Simulation summary

Ti5VGa6 intermetallic (Immm), (001) facet, 17.5 Å slab; BEEF-vdW; DOS within ~0.2 eV of E_F 0.755 states/eV per atom
Mg2Ir3Sb, (10-10) film, about 8 Å thick (on the ordered crystal's own axes), with In for the outermost Mg; HSEsol; DOS within ~0.2 eV of E_F 0.242 states/eV per atom
LaNi4Zn2 intermetallic (I4/mmm), (100) facet, 9.3 Å slab; HSE03; DOS within ~0.2 eV of E_F 0.473 states/eV per atom
TiRu2Pt2Al3 (P4mm), (110) surface, 10.9 Å film; r2SCAN+SOC; DOS within ~0.2 eV of E_F 0.417 states/eV per atom
Ag4Al3 intermetallic (R3m), (11-20) facet, 4.4 Å slab; LDA (remark: doubtful); DOS within ~0.2 eV of E_F 0.489 states/eV per atom
Pt2B (Pnnm), (010) surface, 13.9 Å film; HSE (remark: doubtful); DOS within ~0.2 eV of E_F 0.195 states/eV per atom
VW3 intermetallic (Fm-3m), (110) facet, 8.8 Å slab; WC (remark: doubtful); DOS within ~0.2 eV of E_F 0.717 states/eV per atom
Y2Pt2In3 intermetallic (C2/m); MVS; DOS within ~0.2 eV of E_F 0.667 states/eV per atom
iron rhodium silicide FeRh4Si2 (R-3m), (0001) facet, 6.6 Å slab; SOGGA; DOS within ~0.2 eV of E_F 0.828 states/eV per atom; spin polarization around the Fermi energy -30.01 %; maximum spin magnetic moment on a single atom 3.030 Bohr magnetons
V3Ru4Ni intermetallic (I4/mmm), (100) facet, 8.4 Å slab; HSE; DOS within ~0.2 eV of E_F 0.660 states/eV per atom
BaLa2Se3 (P-3m1), (10-10) surface, 11.3 Å film; r2SCAN+rVV10; DOS within ~0.2 eV of E_F 0.578 states/eV per atom
Sc4Ni5Zn intermetallic (P4/mmm), (110) facet, 8.8 Å slab; GGA-PBEsol (remark: doubtful); DOS within ~0.2 eV of E_F 0.553 states/eV per atom
hafnium niobium nitride HfNb4N5 (I4/m), (100) facet, 7.0 Å slab; r²SCAN; DOS within ~0.2 eV of E_F 0.400 states/eV per atom
HfPt2 intermetallic (I4/mmm), (001) facet, 13.0 Å slab; GGA-PBEsol; DOS within ~0.2 eV of E_F 0.559 states/eV per atom
hafnium cobalt nickel silicide Hf3Co2NiSi3 (P3m1), (11-20) facet, 7.9 Å slab; GGA-PBEsol; DOS within ~0.2 eV of E_F 0.610 states/eV per atom
Ba3Au4 (Immm), (010) surface, 11.7 Å film; LDA; DOS within ~0.2 eV of E_F 0.495 states/eV per atom
Hf3Ir2RhAl3 intermetallic (P-62m); LDA; DOS within ~0.2 eV of E_F 0.490 states/eV per atom
PtTe2 (P63mc), sheet, 2 layers; r2SCAN+rVV10; DOS within ~0.2 eV of E_F 0.287 states/eV per atom
Zr4PtCu (I422), (100) surface, 10.0 Å film; GGA-PBEsol; DOS within ~0.2 eV of E_F 1.145 states/eV per atom
Pd3AuZn intermetallic (C2/c); GGA-PBEsol; DOS within ~0.2 eV of E_F 0.502 states/eV per atom
Ba8Ca intermetallic (I4/mmm), (100) facet, 19.1 Å slab; vdW-DF-cx; DOS within ~0.2 eV of E_F 1.270 states/eV per atom
ScTi4Rh5 intermetallic (P4/mmm), (101) facet, 11.7 Å slab; LDA; DOS within ~0.2 eV of E_F 0.875 states/eV per atom
InSn3Bi intermetallic (P21/m); MS-PBEl; DOS within ~0.2 eV of E_F 0.509 states/eV per atom
ScNiGa2 intermetallic (Cmcm), (010) facet, 9.5 Å slab; r²SCAN; DOS within ~0.2 eV of E_F 0.551 states/eV per atom
AsC2GeZr4, (11-20) film, thickness ≈ 8 Å; GGA-PBEsol; DOS within ~0.2 eV of E_F 0.417 states/eV per atom
Y5PdAl4 (P4/mmm); HSE; DOS within ~0.2 eV of E_F 0.281 states/eV per atom
titanium germanide Ti5Ge (Cmmm); LDA+SOC; DOS within ~0.2 eV of E_F 1.149 states/eV per atom
nickel hafnium germanide Ni2HfGe2 (I4/mmm), (100) facet, 5.7 Å slab; GGA-PBEsol (remark: doubtful); DOS within ~0.2 eV of E_F 0.722 states/eV per atom
Au5CuBi4 intermetallic (I4); HISS; DOS within ~0.2 eV of E_F 0.376 states/eV per atom
Sc2Cu2In intermetallic (P4/mbm); SCAN+rVV10; DOS within ~0.2 eV of E_F 0.701 states/eV per atom
FeCo4 intermetallic (I4/m), (110) facet, 13.2 Å slab; HSE; DOS within ~0.2 eV of E_F 0.278 states/eV per atom; spin polarization around the Fermi energy -10.20 %; maximum spin magnetic moment on a single atom 3.203 Bohr magnetons
scandium aluminum silicide ScAl2Si (I-4m2), (100) facet, 9.7 Å slab; HISS; DOS within ~0.2 eV of E_F 0.346 states/eV per atom